DFT results

Within r2SCAN+U, TlInNpCl6 (space group P42nm) is found to have an E_above_hull of 143 meV/atom and a crystal density of 3.88 g/cm3.

Within r2SCAN+rVV10, C16H16N2O5S (space group P-1) is found to have a calculated smallest direct band-gap energy E$_g$,dir of 2.73 eV.

Within DFT-HSE06, monoclinic Cs$_3$Pm$_2$SmTe$_6$ (space group No. 12) (remark: 4f levels left out) is found to have a calculated band-gap energy of 1.87 eV.

Within DFT-r2SCAN, Rb6Ge2O7 (space group P21/c) is found to have a VB1–VB2 splitting of 0.00 eV.

V3Al (space group Fm-3m) was studied in DFT-r2SCAN, where its total magnetic moment per atom equals 0.00 Bohr magnetons per atom.

orthorhombic Y$_2$Fe$_2$Ir$_3$B$_4$ (space group No. 69) was studied in DFT-r2SCAN, where its shortest Ir–B distance equals 2.11 angstrom, its shortest Fe–B distance equals 2.15 angstrom and its shortest Y–Ir distance equals 3.04 angstrom.

tetragonal Zn$_3$MnO$_4$ (space group No. 121) was studied in r2SCAN+U shifted to the HSE06 gap, where its calculated E$_{onset}$ − E$_g$ equals 0.03 eV, its direct-transition absorption onset at α = 10 × 10⁴ cm⁻¹ equals 3.67 eV, its coefficient of direct absorption for 589 nm light equals 5.3 per μm and its ideal PCE at 0.5 μm absorber thickness (direct transitions only) equals 26.4 %.

Within DFT-r2SCAN, tetragonal LaNiAl$_6$ (space group No. 123) is found to have a formation enthalpy of -0.46 eV/atom.